| Compound | System | Theory | Remark | Molecular adsorption energy, E(surface + molecule) − E(surface) − E(molecule) [eV] |
|---|---|---|---|---|
| a-SiO2 (4.1 OH/nm²) | trichloro(cyclopentadienyl)hafnium adsorbed on a full inhibitor layer of bis(dimethylamino)dimethylsilane (bound by SiMe2(NMe2)2 + H* → SiC4H12N* + C2H7N; 2.1 per nm²), 1.45 nm² cell | ωB97M-V//r2SCAN+rVV10 | not checked against measurements; one patch of a glass that a learned potential made; the slab has a lower form | -0.87 |